At the DFT-PBEsol level, monoclinic ordered KIrTe1.5Se0.5 in Cm, no. 8 (remark: doubtful) shows an average electron effective mass of 0.25 m0. At the DFT-PBEsol level, Sr2SiF8 in C2/m shows an average electron effective mass of 0.56 m0. Experiment gives AlSb (F-43m) an electron mass of 0.39 m_e (300 K). At the TASK level, tetragonal AlSb in P42/mnm, no. 136 shows an average electron effective mass of 0.25 m0. According to DFT (LDA), monoclinic Ga3AlIn2Te5Se in Cm, no. 8 has an average electron effective mass of 0.18 m0. At the rev-vdW-DF2 level, monoclinic Hg4TeSO8 in P2, no. 3 shows an average electron effective mass of 0.33 m0. At the WC level, orthorhombic ordered AlP0.2Sb0.8 in Imm2, no. 44 shows an average electron effective mass of 0.40 m0. According to DFT-r2SCAN, monoclinic Al4CdSbAs3Se in Pm, no. 6 (remark: doubtful) has an average electron effective mass of 0.15 m0. At the DFT-PBEsol level, monoclinic Cd3Zn3S2SeTe3 in Cm, no. 8 shows an average electron effective mass of 0.08 m0.